Computed values

An In atom (neighbours O at 2.09, 2.15, 2.21 and 2.32 Å; nearest metal Ga at 3.00 Å; 2.01 Å from the defect) with the most spin in its sphere at an O vacancy (charge +1; the missing O was bonded to 2 In and 1 Ga; nearest metals In at 2.0 Å, In at 2.2 Å, Ga at 2.8 Å, Zn at 3.8 Å and Zn at 4.0 Å) in amorphous InGaZnO4 of low density (5.53 g/cm³) was studied in HSE06 on r²SCAN geometries (remark: not checked against measurements; a learned potential made the glass; this method's Ga and In couplings were 30 to 70% too small in two measured radicals; the isotropic part lacks core polarization; this form is never the stable one in HSE06), where its isotropic hyperfine constant A_iso of ¹¹⁵In equals 3814 MHz, its ¹¹⁵In hyperfine coupling tensor principal component (smallest in magnitude) equals 3726 MHz, its ¹¹⁵In hyperfine coupling tensor principal component (intermediate in magnitude) equals 3731 MHz and its strongest principal hyperfine coupling to the indium-115 nucleus equals 3986 MHz.